With r2SCAN+rVV10, we obtain for a surface Zn atom (bonded to 3 O, and to C of the adsorbate; 0.2 Å above the adsorbate-free surface's top heavy atom) beside the adsorbed product of the step ZnEt2 → ZnEt* + Et* on bare wurtzite ZnO(10-10) (coverage 0.75 per nm²) (remark: the product may have lower forms) a smallest bond length d(Zn–O) of 2.01 Å, a maximum bond distance r_max(Zn–O) of 2.10 Å and a distance from surface Zn to the bonded C atom of the adsorbate of 1.98 Å.